DFT results

Q: What does r2SCAN ΔSCF on r2SCAN+rVV10 geometries give for an N atom (bonded to N and O) of intact adsorbed N2O on clean (001) face of HfO$_2$ in the monoclinic phase (adsorption density 0.95 nm⁻²) (remark: not checked against measurements; the surface is metastable, as it has a lower form)?
A: The initial-state part of the N 1s shift (relative to N bonded to N and O in gaseous N2O) is -2.40 eV.

Q: What does LAK on r2SCAN geometries give for an In atom (neighbours O at 2.07, 2.09, 2.11, 2.13 and 2.36 Å; nearest metal In at 3.26 Å; 1.96 Å from the defect) at an O vacancy with one H 3.2 Å away (charge 0; as H on metal; the missing O was bonded to 4 In; the metals nearest to the vacant site are In at 1.9 Å, In at 2.0 Å, In at 2.4 Å, In at 3.8 Å and In at 3.8 Å) in indium gallium oxide (amorphous, 3 In per 1 Ga) (remark: a learned potential made the glass; it may ionize in a larger cell; this form is never the stable one in HSE06)?
A: The s contribution to the local spin moment in the PAW sphere is 0.014 electrons, the p-projected spin density integrated over the atomic PAW sphere is 0.012 electrons and the n$_d$↑ − n$_d$↓ in the atom's PAW sphere is 0.007 electrons.